When La$_2$CrO$_6$ in C2/c is calculated with r2SCAN shifted to the HSE06 gap, the refractive index at 589 nm (at 4° from c) is 2.25, the refractive index at 589 nm (along b) is 2.28 and the refractive index at 589 nm (nearly perpendicular to the bc plane) is 2.29.